Simulation summary

Q: What does r2SCAN+rVV10 give for W3MoTe2Se6 [P-6m2]?
A: The occupation n_5p per Te atom is 4.0, the band center ε_5p − E_VBM of occupied Te states is -3.28 eV, the occupation n_4p per Se atom is 4.3 and the band center ε_4p − E_VBM of occupied Se states is -4.00 eV.

Task: estimate the DFT-r2SCAN result for Ti2BiN [P63/mmc].
Answer: reflectance dip wavelength 520 nm and reflectance at the dip 50 %